{"compound": "ScYTa2O8", "space_group": "P2, #3", "method": "r2SCAN", "static permittivity": 22.1}
{"compound": "Ti4NiPd", "space_group": "Cmmm, #65", "method": "HSE06", "remark": "without LO-TO splitting", "top optical phonon [cm⁻¹]": 335}
{"compound": "Ga2AlSb3", "space_group": "I-4m2, #119", "system": "+1.2% uniaxial strain along [100]", "method": "OFR2", "energy relative to the unstrained cell [meV/atom]": 1.402, "uniaxial stress, positive in tension [GPa]": 1.002}
{"compound": "CrZnAl2", "space_group": "I-4m2, #119", "system": "on the lattice of WZnAl2", "method": "HISS", "remark": "without LO-TO splitting", "top optical phonon [cm⁻¹]": 337}